crystal & space group & method & result & observed \\
\hline
magnesium orthotellurate (Mg3TeO6) & P2_1/c & r²SCAN & calculated density 4.76 g cm⁻³; cohesive energy (E_coh) 4.73 eV/atom & Mg3TeO6 (R-3): density 4.45 g/cm³ (single crystal, X-ray density, X-ray diffraction) \\
HgZn2Se3 & Cc & HSE06 with spin-orbit coupling where it matters, at 300 K & density of states effective mass of holes calculated with the HSE06 hybrid functional 0.73 mₑ & - \\